{"formula": "wurtzite AlN", "sg": "P63mc", "case": "Si on Al's site next to Ti on Al's site, charge +1, spin 1/2, about C1 symmetry, nucleus: Al with 4 N at 1.86 to 1.95 Å, 3.15 Å from the atom with the most spin", "xc": "PBEsol on HSE06 geometries", "remark": "the isotropic part lacks core polarization", "isotropic ²⁷Al hyperfine coupling a [MHz]": 8.99, "axial ²⁷Al hyperfine coupling b (A∥ = a + 2b) [MHz]": 1.00}
{"formula": "α-Al2O3", "sg": "R-3c", "case": "Zr on Al's site next to Zr on Al's site, charge -1, spin 1/2, about Ci symmetry, nucleus: Al with 6 O at 1.82 to 1.99 Å, 3.24 Å from the atom with the most spin, mean of 2 alike", "xc": "hybrid DFT (HSE06)", "remark": "the isotropic part lacks core polarization", "isotropic ²⁷Al hyperfine coupling a [MHz]": 21.0, "axial ²⁷Al hyperfine coupling b (A∥ = a + 2b) [MHz]": 0.43}